Computed values

Q: What does DFT-r2SCAN give for Rh₈Ir (I4/mmm)?
A: The reflectivity (450 nm) is 77 %, the reflectivity (550 nm) is 83 %, the reflectivity (633 nm) is 83 % and the reflectivity (650 nm) is 82 %.

Q: What does r²SCAN+rVV10 give for PuSn₂Sb (P4/mmm)?
A: The reflectivity (450 nm) is 60 %, the reflectivity (550 nm) is 67 %, the reflectivity (633 nm) is 70 % and the reflectivity (650 nm) is 71 %.

Task: estimate the DFT-r2SCAN result for Y2Au3Al4Sn (P-4m2).
Answer: reflectivity (450 nm) 52 %, reflectivity (550 nm) 54 %, reflectivity (633 nm) 53 % and reflectivity (650 nm) 52 %

Q: What does DFT-r2SCAN give for Ag₆AuZn₅ (Immm)?
A: The reflectivity (450 nm) is 67 %, the reflectivity (550 nm) is 70 %, the reflectivity (633 nm) is 82 % and the reflectivity (650 nm) is 85 %.

Task: estimate the DFT-r2SCAN result for SrAg₃Ge (P4/nmm).
Answer: reflectivity (450 nm) 64 %, reflectivity (550 nm) 67 %, reflectivity (633 nm) 61 % and reflectivity (650 nm) 59 %

Task: estimate the DFT-r2SCAN result for La₆C₂NF₃ (C2/m).
Answer: reflectivity (450 nm) 19 %, reflectivity (550 nm) 20 %, reflectivity (633 nm) 21 % and reflectivity (650 nm) 23 %

Task: estimate the DFT-r2SCAN result for Ti₄Rh₅Zn (P4/mmm).
Answer: reflectivity (450 nm) 50 %, reflectivity (550 nm) 46 %, reflectivity (633 nm) 44 % and reflectivity (650 nm) 44 %

Task: estimate the DFT-r2SCAN result for CoPd₂Ag (P4/mmm).
Answer: reflectivity (450 nm) 61 %, reflectivity (550 nm) 67 %, reflectivity (633 nm) 71 % and reflectivity (650 nm) 71 %

Q: What does r²SCAN+rVV10 give for RbUSeS (R3m)?
A: The reflectivity (450 nm) is 16 %, the reflectivity (550 nm) is 12 %, the reflectivity (633 nm) is 10 % and the reflectivity (650 nm) is 11 %.

Task: estimate the DFT-r2SCAN result for Y₂NiAu (Amm2).
Answer: reflectivity (450 nm) 53 %, reflectivity (550 nm) 60 %, reflectivity (633 nm) 56 % and reflectivity (650 nm) 57 %

Q: What does DFT-r2SCAN give for Pt₃Zn₂Ga (Cmmm)?
A: The reflectivity (450 nm) is 44 %, the reflectivity (550 nm) is 50 %, the reflectivity (633 nm) is 58 % and the reflectivity (650 nm) is 59 %.

Task: estimate the DFT-r2SCAN result for ScPd₉Ga₂ (P4/mmm).
Answer: reflectivity (450 nm) 66 %, reflectivity (550 nm) 60 %, reflectivity (633 nm) 55 % and reflectivity (650 nm) 55 %

Task: estimate the DFT-r2SCAN result for TiZn (P4/mmm).
Answer: reflectivity (450 nm) 51 %, reflectivity (550 nm) 50 %, reflectivity (633 nm) 52 % and reflectivity (650 nm) 52 %

Task: estimate the DFT-r2SCAN result for Zr₃Ir₂PtAl₃ (P-62m).
Answer: reflectivity (450 nm) 51 %, reflectivity (550 nm) 57 %, reflectivity (633 nm) 57 % and reflectivity (650 nm) 56 %

Q: What does DFT-r2SCAN give for YPd₆Sn (P4/mmm)?
A: The reflectivity (450 nm) is 56 %, the reflectivity (550 nm) is 59 %, the reflectivity (633 nm) is 59 % and the reflectivity (650 nm) is 59 %.

Q: What does DFT-r2SCAN give for Sc₂MgAu (P4/mmm)?
A: The reflectivity (450 nm) is 48 %, the reflectivity (550 nm) is 47 %, the reflectivity (633 nm) is 53 % and the reflectivity (650 nm) is 54 %.

Task: estimate the DFT-r2SCAN result for Y₂HfCu₄Ge₄ (Immm).
Answer: reflectivity (450 nm) 48 %, reflectivity (550 nm) 48 %, reflectivity (633 nm) 47 % and reflectivity (650 nm) 47 %

Task: estimate the DFT-r2SCAN result for Rh₅Zn₂GaB₂ (P4/mbm).
Answer: reflectivity (450 nm) 47 %, reflectivity (550 nm) 47 %, reflectivity (633 nm) 48 % and reflectivity (650 nm) 49 %

Q: What does DFT-r2SCAN give for Cu4Zn4Al (I4/mmm)?
A: The reflectivity (450 nm) is 69 %, the reflectivity (550 nm) is 69 %, the reflectivity (633 nm) is 72 % and the reflectivity (650 nm) is 72 %.

Task: estimate the r²SCAN+rVV10 result for Rb2Pd3P2 (C2).
Answer: reflectivity (450 nm) 29 %, reflectivity (550 nm) 28 %, reflectivity (633 nm) 41 % and reflectivity (650 nm) 41 %

Task: estimate the DFT-r2SCAN result for LaCuAgIn (F-43m).
Answer: reflectivity (450 nm) 37 %, reflectivity (550 nm) 58 %, reflectivity (633 nm) 68 % and reflectivity (650 nm) 69 %

Q: What does r²SCAN+rVV10 give for germanium monosulfide (GeS) (Amm2)?
A: The reflectivity (450 nm) is 45 %, the reflectivity (550 nm) is 42 %, the reflectivity (633 nm) is 42 % and the reflectivity (650 nm) is 41 %.

Task: estimate the DFT-r2SCAN result for MgPt₅As (P4/mmm).
Answer: reflectivity (450 nm) 65 %, reflectivity (550 nm) 67 %, reflectivity (633 nm) 66 % and reflectivity (650 nm) 65 %

Task: estimate the r²SCAN+rVV10 result for TaTe₅ (Cmcm).
Answer: reflectivity (450 nm) 41 %, reflectivity (550 nm) 42 %, reflectivity (633 nm) 42 % and reflectivity (650 nm) 43 %

Task: estimate the DFT-r2SCAN result for Ti2Ni3Cu2 (C2/m).
Answer: reflectivity (450 nm) 55 %, reflectivity (550 nm) 58 %, reflectivity (633 nm) 56 % and reflectivity (650 nm) 56 %

Task: estimate the DFT-r2SCAN result for La₂Pd₃Zn₅ (Ibam).
Answer: reflectivity (450 nm) 52 %, reflectivity (550 nm) 62 %, reflectivity (633 nm) 65 % and reflectivity (650 nm) 66 %

Q: What does DFT-r2SCAN give for ScRuCu₄ (F-43m)?
A: The reflectivity (450 nm) is 65 %, the reflectivity (550 nm) is 69 %, the reflectivity (633 nm) is 61 % and the reflectivity (650 nm) is 59 %.

Task: estimate the DFT-r2SCAN result for ZrGa₂ (Cmmm).
Answer: reflectivity (450 nm) 54 %, reflectivity (550 nm) 53 %, reflectivity (633 nm) 55 % and reflectivity (650 nm) 55 %

Q: What does DFT-r2SCAN give for YPd2Au3 (Imm2)?
A: The reflectivity (450 nm) is 57 %, the reflectivity (550 nm) is 58 %, the reflectivity (633 nm) is 61 % and the reflectivity (650 nm) is 62 %.

Task: estimate the r²SCAN+rVV10 result for NbTeSe (P3m1).
Answer: reflectivity (450 nm) 34 %, reflectivity (550 nm) 33 %, reflectivity (633 nm) 38 % and reflectivity (650 nm) 39 %

Task: estimate the DFT-r2SCAN result for MoPd4Au (Pmmm).
Answer: reflectivity (450 nm) 69 %, reflectivity (550 nm) 68 %, reflectivity (633 nm) 67 % and reflectivity (650 nm) 67 %

Q: What does DFT-r2SCAN give for CaScPt (Pnma)?
A: The reflectivity (450 nm) is 32 %, the reflectivity (550 nm) is 49 %, the reflectivity (633 nm) is 53 % and the reflectivity (650 nm) is 55 %.